{"compound": "rutile-type zirconium(IV) oxide", "space_group": "P4_2/mnm, No. 136", "method": "MACE-MPA-0 (machine-learned potential)", "remark": "without LO-TO splitting", "highest Γ-point phonon frequency [cm-1]": 721, "experimental value": "ZrO2 (monoclinic, P21/c): highest zone-centre phonon 757 cm⁻¹ (highest Raman-active mode, Raman spectroscopy)"}